Simulation summary

HSE predicts that the Be_Si-B_Si complex in 4H-silicon carbide (in its lowest form at each charge) (remark: not checked against measurements) has an algebraically smallest eigenvalue of Pij, the elastic dipole tensor, in the -1 charge state with EF at the valence-band edge (positive if the crystal expands) of -13.8 eV, a middle principal elastic dipole moment at charge -1, Fermi level at VBM (sign convention: positive expands the crystal) of -8.1 eV and a P1 in the -1 charge state for EF = Ev (elastic dipole principal values ordered P1 ≥ P2 ≥ P3, positive for dilatation of the crystal) of -3.2 eV.
DD-r2SCAN gives the C_N-C_N complex in aluminum nitride (in its lowest form at each charge) (remark: not checked against measurements) a P_min (q = 0), lowest principal value of the elastic dipole tensor Pij (P > 0 for expansion) of -8.2 eV, a P2 (q = 0), elastic dipole tensor eigenvalue with P1 ≤ P2 ≤ P3 (positive for expansion) of 13.7 eV and a largest principal value of the elastic dipole tensor in charge state 0 (positive for lattice expansion) of 18.9 eV.
DD-r2SCAN predicts that the Zr_Ga-Ca_Ga complex in monoclinic gallium(III) oxide (in its lowest form at each charge) (remark: not checked against measurements) has a P_min (q = 0), lowest principal value of the elastic dipole tensor Pij (P > 0 for expansion) of 23.4 eV, a P2 (q = 0), elastic dipole tensor eigenvalue with P1 ≤ P2 ≤ P3 (positive for expansion) of 26.0 eV and a largest principal value of the elastic dipole tensor in charge state 0 (positive for lattice expansion) of 29.0 eV.
DD-r2SCAN predicts that Fe on Ga's site next to interstitial Be in wurtzite GaN (P63mc) (in its lowest form at each charge) (remark: not checked against measurements) has an algebraically smallest eigenvalue of Pij, the elastic dipole tensor, in the +2 charge state with EF at the valence-band edge (positive if the crystal expands) of 9.5 eV, a middle principal elastic dipole moment at charge +2, Fermi level at VBM (sign convention: positive expands the crystal) of 10.0 eV and a P1 in the +2 charge state for EF = Ev (elastic dipole principal values ordered P1 ≥ P2 ≥ P3, positive for dilatation of the crystal) of 11.4 eV.
DD-r2SCAN predicts that the Sn_In-C_O complex in bixbyite indium(III) oxide (Ia-3, #206) (in its lowest form at each charge) (remark: the pair may not be bound; the supercell may bias an open shell's anisotropy; not checked against measurements) has an algebraically smallest eigenvalue of Pij, the elastic dipole tensor, in the +2 charge state with EF at the valence-band edge (positive if the crystal expands) of -2.2 eV, a middle principal elastic dipole moment at charge +2, Fermi level at VBM (sign convention: positive expands the crystal) of 5.7 eV and a P1 in the +2 charge state for EF = Ev (elastic dipole principal values ordered P1 ≥ P2 ≥ P3, positive for dilatation of the crystal) of 12.2 eV.
HSE gives N on O's site next to a vacancy of O in cubic Sc2O3 (Ia-3) (in its lowest form at each charge) (remark: the supercell may bias an open shell's anisotropy; not checked against measurements) a P_min (q = 0), lowest principal value of the elastic dipole tensor Pij (P > 0 for expansion) of 1.8 eV, a P2 (q = 0), elastic dipole tensor eigenvalue with P1 ≤ P2 ≤ P3 (positive for expansion) of 2.8 eV and a largest principal value of the elastic dipole tensor in charge state 0 (positive for lattice expansion) of 4.8 eV.
r²SCAN predicts that the Sc_Hf-N_O complex in monoclinic hafnia (P2_1/c, #14) (in its lowest form at each charge) (remark: the spin is unsure; not checked against measurements) has an algebraically smallest eigenvalue of Pij, the elastic dipole tensor, in the +2 charge state with EF at the valence-band edge (positive if the crystal expands) of -3.6 eV, a middle principal elastic dipole moment at charge +2, Fermi level at VBM (sign convention: positive expands the crystal) of 1.5 eV and a P1 in the +2 charge state for EF = Ev (elastic dipole principal values ordered P1 ≥ P2 ≥ P3, positive for dilatation of the crystal) of 9.9 eV.
DD-r2SCAN predicts that the Sb_Ge-Ga_Ge complex in germanium (in its lowest form at each charge) has a P_min (q = 0), lowest principal value of the elastic dipole tensor Pij (P > 0 for expansion) of 5.2 eV, a P2 (q = 0), elastic dipole tensor eigenvalue with P1 ≤ P2 ≤ P3 (positive for expansion) of 5.5 eV and a largest principal value of the elastic dipole tensor in charge state 0 (positive for lattice expansion) of 5.5 eV.
DD-r2SCAN predicts that the Cu_i-C_O complex in α-aluminum oxide (R-3c, #167) (in its lowest form at each charge) (remark: the spin is unsure; the supercell may bias an open shell's anisotropy; not checked against measurements) has an algebraically smallest eigenvalue of Pij, the elastic dipole tensor, in the +1 charge state with EF at the valence-band edge (positive if the crystal expands) of 14.8 eV, a middle principal elastic dipole moment at charge +1, Fermi level at VBM (sign convention: positive expands the crystal) of 17.0 eV and a P1 in the +1 charge state for EF = Ev (elastic dipole principal values ordered P1 ≥ P2 ≥ P3, positive for dilatation of the crystal) of 42.9 eV.
r²SCAN gives the Hf_La-Hf_La complex in hexagonal lanthana (P-3m1, #164) (in its lowest form at each charge) (remark: depends on the cell's size; not checked against measurements) an algebraically smallest eigenvalue of Pij, the elastic dipole tensor, in the +2 charge state with EF at the valence-band edge (positive if the crystal expands) of -16.3 eV, a middle principal elastic dipole moment at charge +2, Fermi level at VBM (sign convention: positive expands the crystal) of -14.2 eV and a P1 in the +2 charge state for EF = Ev (elastic dipole principal values ordered P1 ≥ P2 ≥ P3, positive for dilatation of the crystal) of 2.6 eV.
HSE gives the Va_O-Sc_Hf complex in ordered Hf0.5Zr0.5O2 (Pc, #7) (an ordered alloy, in its lowest form at each charge) (remark: not checked against measurements) an algebraically smallest eigenvalue of Pij, the elastic dipole tensor, in the +1 charge state with EF at the valence-band edge (positive if the crystal expands) of -5.3 eV, a middle principal elastic dipole moment at charge +1, Fermi level at VBM (sign convention: positive expands the crystal) of 2.4 eV and a P1 in the +1 charge state for EF = Ev (elastic dipole principal values ordered P1 ≥ P2 ≥ P3, positive for dilatation of the crystal) of 4.2 eV.
HSE predicts that Ta on Ge's site in rutile GeO2 (P42/mnm) (in its lowest form at each charge) (remark: the supercell may bias an open shell's anisotropy; not checked against measurements) has a P_min (q = 0), lowest principal value of the elastic dipole tensor Pij (P > 0 for expansion) of 7.0 eV, a P2 (q = 0), elastic dipole tensor eigenvalue with P1 ≤ P2 ≤ P3 (positive for expansion) of 14.6 eV and a largest principal value of the elastic dipole tensor in charge state 0 (positive for lattice expansion) of 22.1 eV.
DD-r2SCAN gives the F_i-Cl_O complex in m-zirconium dioxide (in its lowest form at each charge) (remark: the supercell may bias an open shell's anisotropy; not checked against measurements) an algebraically smallest eigenvalue of Pij, the elastic dipole tensor, in the -1 charge state with EF at the valence-band edge (positive if the crystal expands) of 10.6 eV, a middle principal elastic dipole moment at charge -1, Fermi level at VBM (sign convention: positive expands the crystal) of 14.0 eV and a P1 in the -1 charge state for EF = Ev (elastic dipole principal values ordered P1 ≥ P2 ≥ P3, positive for dilatation of the crystal) of 18.3 eV.
HSE gives Mo_i in disilicon dinitride oxide (Cmc2_1, #36) (in the lowest form on its migration path) (remark: a rival form or path lies close; the supercell may bias an open shell's anisotropy; not checked against measurements) an algebraically smallest eigenvalue of Pij, the elastic dipole tensor, in the +2 charge state with EF at the valence-band edge (positive if the crystal expands) of -8.0 eV, a middle principal elastic dipole moment at charge +2, Fermi level at VBM (sign convention: positive expands the crystal) of -2.3 eV and a P1 in the +2 charge state for EF = Ev (elastic dipole principal values ordered P1 ≥ P2 ≥ P3, positive for dilatation of the crystal) of 3.5 eV.
r²SCAN predicts that the C_Si-Bi_Si complex in silicon (in its lowest form at each charge) has an algebraically smallest eigenvalue of Pij, the elastic dipole tensor, in the +1 charge state with EF at the valence-band edge (positive if the crystal expands) of -5.0 eV, a middle principal elastic dipole moment at charge +1, Fermi level at VBM (sign convention: positive expands the crystal) of -5.0 eV and a P1 in the +1 charge state for EF = Ev (elastic dipole principal values ordered P1 ≥ P2 ≥ P3, positive for dilatation of the crystal) of -2.3 eV.
DD-r2SCAN predicts that the Be_C-Al_C complex in diamond (carbon) (in its lowest form at each charge) has a P_min (q = 0), lowest principal value of the elastic dipole tensor Pij (P > 0 for expansion) of 8.9 eV, a P2 (q = 0), elastic dipole tensor eigenvalue with P1 ≤ P2 ≤ P3 (positive for expansion) of 32.9 eV and a largest principal value of the elastic dipole tensor in charge state 0 (positive for lattice expansion) of 41.8 eV.
DD-r2SCAN predicts that the H_i-Va_Ga complex in gallium antimonide (in its lowest form at each charge) (remark: not checked against measurements) has an algebraically smallest eigenvalue of Pij, the elastic dipole tensor, in the -1 charge state with EF at the valence-band edge (positive if the crystal expands) of -7.7 eV, a middle principal elastic dipole moment at charge -1, Fermi level at VBM (sign convention: positive expands the crystal) of -2.3 eV and a P1 in the -1 charge state for EF = Ev (elastic dipole principal values ordered P1 ≥ P2 ≥ P3, positive for dilatation of the crystal) of -1.7 eV.
DD-r2SCAN predicts that the C_N-C_N complex in boron nitride (F-43m, #216) (in its lowest form at each charge) (remark: not checked against measurements) has a P_min (q = 0), lowest principal value of the elastic dipole tensor Pij (P > 0 for expansion) of -9.6 eV, a P2 (q = 0), elastic dipole tensor eigenvalue with P1 ≤ P2 ≤ P3 (positive for expansion) of 15.2 eV and a largest principal value of the elastic dipole tensor in charge state 0 (positive for lattice expansion) of 21.7 eV.
HSE predicts that the Si_Zn-Na_Zn complex in zinc(II) oxide (in its lowest form at each charge) (remark: not checked against measurements) has an algebraically smallest eigenvalue of Pij, the elastic dipole tensor, in the +1 charge state with EF at the valence-band edge (positive if the crystal expands) of 1.1 eV, a middle principal elastic dipole moment at charge +1, Fermi level at VBM (sign convention: positive expands the crystal) of 2.9 eV and a P1 in the +1 charge state for EF = Ev (elastic dipole principal values ordered P1 ≥ P2 ≥ P3, positive for dilatation of the crystal) of 5.1 eV.
r²SCAN predicts that the Va_Sn-Sb_Sn complex in cassiterite (stannic oxide) (in its lowest form at each charge) (remark: not checked against measurements) has an algebraically smallest eigenvalue of Pij, the elastic dipole tensor, in the -3 charge state with EF at the valence-band edge (positive if the crystal expands) of 4.7 eV, a middle principal elastic dipole moment at charge -3, Fermi level at VBM (sign convention: positive expands the crystal) of 8.0 eV and a P1 in the -3 charge state for EF = Ev (elastic dipole principal values ordered P1 ≥ P2 ≥ P3, positive for dilatation of the crystal) of 8.0 eV.
HSEsol gives Al on Si's site next to F on O's site in ZrSiO4 (I41/amd) (in its lowest form at each charge) (remark: the supercell may bias an open shell's anisotropy; not checked against measurements) an algebraically smallest eigenvalue of Pij, the elastic dipole tensor, in the -1 charge state with EF at the valence-band edge (positive if the crystal expands) of 10.2 eV, a middle principal elastic dipole moment at charge -1, Fermi level at VBM (sign convention: positive expands the crystal) of 12.2 eV and a P1 in the -1 charge state for EF = Ev (elastic dipole principal values ordered P1 ≥ P2 ≥ P3, positive for dilatation of the crystal) of 18.8 eV.
r²SCAN gives B on Si's site next to N on O's site in α-quartz SiO2 (P3221) (in its lowest form at each charge) (remark: the supercell may bias an open shell's anisotropy; not checked against measurements) an algebraically smallest eigenvalue of Pij, the elastic dipole tensor, in the +1 charge state with EF at the valence-band edge (positive if the crystal expands) of -18.8 eV, a middle principal elastic dipole moment at charge +1, Fermi level at VBM (sign convention: positive expands the crystal) of -2.6 eV and a P1 in the +1 charge state for EF = Ev (elastic dipole principal values ordered P1 ≥ P2 ≥ P3, positive for dilatation of the crystal) of 9.3 eV.
HSE gives the Va_Ga-Si_Ga complex in gallium(III) phosphide (in its lowest form at each charge) (remark: not checked against measurements) an algebraically smallest eigenvalue of Pij, the elastic dipole tensor, in the -2 charge state with EF at the valence-band edge (positive if the crystal expands) of -10.3 eV, a middle principal elastic dipole moment at charge -2, Fermi level at VBM (sign convention: positive expands the crystal) of -9.6 eV and a P1 in the -2 charge state for EF = Ev (elastic dipole principal values ordered P1 ≥ P2 ≥ P3, positive for dilatation of the crystal) of -8.4 eV.
r²SCAN gives the Sn_Ga-S_As complex in gallium(III) arsenide (in its lowest form at each charge) a P_min (q = 0), lowest principal value of the elastic dipole tensor Pij (P > 0 for expansion) of 1.4 eV, a P2 (q = 0), elastic dipole tensor eigenvalue with P1 ≤ P2 ≤ P3 (positive for expansion) of 1.4 eV and a largest principal value of the elastic dipole tensor in charge state 0 (positive for lattice expansion) of 13.4 eV.
DD-r2SCAN predicts that the Ti_Hf-N_O complex in hafnon (hafnium orthosilicate) (in its lowest form at each charge) (remark: not checked against measurements) has an algebraically smallest eigenvalue of Pij, the elastic dipole tensor, in the -1 charge state with EF at the valence-band edge (positive if the crystal expands) of -5.7 eV, a middle principal elastic dipole moment at charge -1, Fermi level at VBM (sign convention: positive expands the crystal) of -5.1 eV and a P1 in the -1 charge state for EF = Ev (elastic dipole principal values ordered P1 ≥ P2 ≥ P3, positive for dilatation of the crystal) of 0.4 eV.